We ran r2SCAN-L on C4N5S3 in P-1 (under 2 GPa pressure) and found that its near-Fermi-level density of states (DOS, window half-width ≈ 0.4 eV) is 0.168 states/eV per atom. When Pd6SbTe2 in I4mm (under 10 GPa pressure) is calculated with PET-OMat-S (machine-learned potential), the average volume per atom is 17.9 A^3/atom. We ran PET-OMAD-S (machine-learned potential) on CsSnBr3 in P4/mbm and found that its average volume per atom is 37.6 A^3/atom. We ran PBEsol on intermetallic NpAu2Sn2 in I4/mmm (remark: not the ground state) and found that its magnetic moment is 0.85 μB per atom. When intermetallic Co3CuAg4 in P3m1 is calculated with rVV10, the formation energy is 0.26 eV atom⁻¹. We ran OFR2 on Sc2Cu6Ge (scandium copper germanide) in C2/m (ε_[100] = +3%, uniaxial) and found that its calculated energy band gap is 0.00 eV. When CuNa2S4Sb in Amm2 ((001) biaxial strain, ε = -3%) is calculated with r2SCAN, the a-axis lattice constant is 4.126 Å, the lattice parameter b is 7.544 Å, the unit-cell parameter c is 12.64 Å, the theoretical density is 3.034 g/cm³, the average nearest-neighbour interatomic distance is 2.417 Å and the d_min(Cu–first shell) is 2.250 Å. When AsBiSe5Sn2 in Cmc21 (cell parameters taken from Sn2BiSbSe5) is calculated with PBEsol, the average nearest-neighbour interatomic distance is 2.749 Å and the ⟨d⟩ from the As site to its 6 NNs is 2.736 Å. We ran GAM on HgZnSn2Sb4 in Ama2 (remark: doubtful: it includes the strain energy of another functional's geometry) and found that its formation energy is 0.09 eV atom⁻¹. We ran MS2 on Ni2Au3CuSn6 in P-31m (+1% biaxial strain in the (0001) plane) (remark: doubtful: the average over energy may be far from the value at the Fermi level itself, and can even change the other way) and found that its near-Fermi-level density of states (DOS, window half-width ≈ 0.4 eV) is 0.412 states/eV per atom. We ran LDA on Se7Sn3Te3Ti2 in P3m1 and found that its calculated energy band gap is 0.00 eV. We ran PBEsol on intermetallic ZrZnPbAl in Pmmm and found that its average volume per atom is 19.3 A^3/atom. We ran PBEsol on CrAl3 in I4/mmm (+2% uniaxial strain along [001]) (remark: not the ground state) and found that its mean transverse normal strain is -0.418 %. When HfTi5Sn2O (hafnium titanium tin oxide) in Cm is calculated with HSE06, the calculated energy band gap is 0.00 eV. When ordered NaMg0.5Hg0.5F3 in R3 (ordered R3 structure with 50% unlike-atom pairs) is calculated with PBEsol, the formation energy is -2.57 eV atom⁻¹. We ran MACE-MPA-0 (machine-learned potential) on Mn2GaAl in P4/mmm and found that its formation energy is -0.21 eV atom⁻¹.